Simulation summary

With HSE06, we obtain for the tin–vacancy complex (Sn_{In}–v_{P}) in InP (indium monophosphide) (charge +1, spin 1/2, about Cs symmetry, nucleus: In with 4 P at 2.55 to 2.58 Å, 4.22 Å from the atom with the most spin, mean of 2 alike) (remark: this charge is never the stable one; the isotropic part lacks core polarization) a Fermi contact hyperfine parameter a of ¹¹⁵In of 85.8 MHz and an anisotropic ¹¹⁵In hyperfine interaction constant b (A∥ = a + 2b) of 5.35 MHz.